Calculated properties

Q: What does r2SCAN meta-GGA give for LaIrPb (P-62m, hexagonal)?
A: The formation enthalpy is -0.69 eV per atom.

Q: What does r2SCAN meta-GGA give for KCaN (P4/nmm, tetragonal)?
A: The formation enthalpy is -0.36 eV per atom.

Q: What does r2SCAN+rVV10 give for Ni2MnO6 (P-31m)?
A: The formation enthalpy is -1.26 eV per atom.

Q: What does r2SCAN+rVV10 give for CsUS3 (R-3)?
A: The formation enthalpy is -1.61 eV per atom.

Q: What does r2SCAN meta-GGA give for ScTi4S4 (Cm, monoclinic)?
A: The formation enthalpy is -1.47 eV per atom.

Task: estimate the r2SCAN meta-GGA result for Ca2LaNbO6 (P2_1, monoclinic).
Answer: formation enthalpy -3.38 eV per atom

Task: estimate the HSE06 hybrid DFT result for Hf4Ta2O13 (C2, monoclinic).
Answer: formation enthalpy -3.35 eV per atom

Task: estimate the r2SCAN+U result for manganese orthoborate (Cc, monoclinic).
Answer: formation enthalpy -2.34 eV per atom

Task: estimate the r2SCAN+rVV10 result for silver pyrovanadate (R-3, rhombohedral).
Answer: formation enthalpy -1.27 eV per atom

Task: estimate the r2SCAN meta-GGA result for CoNi2Be5 (P4/mmm, tetragonal).
Answer: formation enthalpy -0.32 eV per atom

Task: estimate the r2SCAN+rVV10 result for zinc phosphorus triselenide (P-1, triclinic).
Answer: formation enthalpy -0.37 eV per atom

Task: estimate the r2SCAN+U result for CsCoFeO4 (P312, trigonal).
Answer: formation enthalpy -1.43 eV per atom

Q: What does r2SCAN meta-GGA give for CeMg2Ni8B (R-3m, rhombohedral)?
A: The formation enthalpy is -0.27 eV per atom.

Q: What does r2SCAN meta-GGA give for Mn4Be3 (P6/mmm, hexagonal)?
A: The formation enthalpy is -0.06 eV per atom.

Task: estimate the r2SCAN meta-GGA result for BaSr(O2)2 (I-42d, tetragonal).
Answer: formation enthalpy -1.97 eV per atom

Task: estimate the r2SCAN meta-GGA result for MgFeInS4 (P3m1, trigonal).
Answer: formation enthalpy -0.89 eV per atom

Task: estimate the r2SCAN meta-GGA result for Be4(BO4)(PO4) (I-4, tetragonal).
Answer: formation enthalpy -2.67 eV per atom

Task: estimate the DFT (PBE) result for Eu(OH)2 (Pnma, orthorhombic).
Answer: formation enthalpy -1.78 eV per atom

Task: estimate the r2SCAN meta-GGA result for Sc2Mg2Ru (I4/mmm).
Answer: formation enthalpy -0.35 eV per atom

Q: What does DFT (PBE) give for Tm2AlO4Br (Cmcm, orthorhombic)?
A: The formation enthalpy is -3.10 eV per atom.

Task: estimate the r2SCAN+rVV10 result for CoFe(OH)4 (C2/m).
Answer: formation enthalpy -1.11 eV per atom

Task: estimate the DFT (PBE) result for HoAu3 (Pmmn, orthorhombic).
Answer: formation enthalpy -0.73 eV per atom

Task: estimate the r2SCAN meta-GGA result for Ni2SiP3 (P2_1, monoclinic).
Answer: formation enthalpy -0.28 eV per atom

Q: What does r2SCAN meta-GGA give for Na2Bi2Al3F17 (C2/m, monoclinic)?
A: The formation enthalpy is -3.28 eV per atom.